DFT results

Q: What does HSE06 give for Ag₆AlCu₃In₂ in C2/m, monoclinic (remark: doubtful: it includes the strain energy of another functional's geometry)?
A: The ΔH_mix relative to Ag₂CuAl (P4/mmm) and Ag₂CuIn (P4/mmm) is 5.640 meV/atom.